{"formula": "Si8Ge7C", "sg": "#216", "xc": "GGA-PBEsol", "ΔE_f [eV per atom]": 0.14}
{"formula": "Ga2AlAs2Sb", "sg": "#8", "xc": "SevenNet-0 (machine-learned potential)", "ΔE_f [eV per atom]": -0.32}
{"formula": "tetragonal magnesium hydride", "case": "(001)-oriented surface, 4.5-Å-thick slab", "xc": "r²SCAN", "electron affinity [eV]": 1.55}
{"formula": "Cd4Se2TeS", "sg": "Pm", "xc": "LDA", "remark": "doubtful: it includes the strain energy of another functional's geometry", "Cd2SeTe–Cd2SeS mixing energy (R3m endmembers as reference) [meV atom⁻¹]": 10.12}
{"formula": "ordered Ge0.5Si0.5O2", "sg": "#5", "case": "(100)-oriented surface, 4.2-Å-thick slab", "xc": "GGA-PBE", "electron affinity [eV]": 4.04}
{"formula": "HfGeO4", "sg": "Cmmm", "case": "(100) surface, 9.7 Å film", "xc": "LDA", "E_surf [J m-2]": 1.32}
{"formula": "Ge3C", "sg": "#187", "xc": "GGA-PBEsol", "DOS within ~0.2 eV of E_F [states/eV per atom]": 0.239, "Voigt–Reuss–Hill shear modulus [GPa]": 40.40, "VRH Young's modulus [GPa]": 105.4, "single-crystal elastic constant C11 [GPa]": 127.3, "single-crystal elastic constant C12 [GPa]": 78.60, "single-crystal elastic constant C13 [GPa]": 41.87}
{"formula": "ZrGe2O6", "sg": "#21", "xc": "B3LYP", "computed energy band gap [eV]": 5.90}
{"formula": "La2BiO2", "sg": "#139", "case": "(100)-oriented surface, 8.2-Å-thick slab", "xc": "GGA-PBE", "E_surf [J m-2]": 0.75}
{"formula": "monoclinic indium germanate", "case": "(110)-oriented surface, 15.7-Å-thick slab", "xc": "PBE0@PBE", "electron affinity [eV]": 5.06}
{"formula": "ordered In0.5Ga0.5S", "sg": "#160", "case": "two-dimensional structure, 3 ML", "xc": "rev-vdW-DF2", "computed direct band gap [eV]": 1.051}
{"formula": "In4AlP2As3", "sg": "R3m", "xc": "PET-OMat-S (machine-learned potential)", "K_0 [GPa]": 54}